DFT results

compound & functional & remark & minimum bond length from adsorbed-species carbon to surface copper [Å] & minimum bond length from adsorbed-species carbon to surface aluminum [Å] & d$_{max}$(C-H) within the adsorbate [Å] & maximum C–C bond distance in the adsorbate [Å] \\
\hline
CH$_2$CHCH$_2$ adsorbed on Al/Cu-terminated θ-CuAl$_2$(101) & rev-vdW-DF2 & the surface itself rearranges & 2.22 & 2.02 & 1.10 & 1.48 \\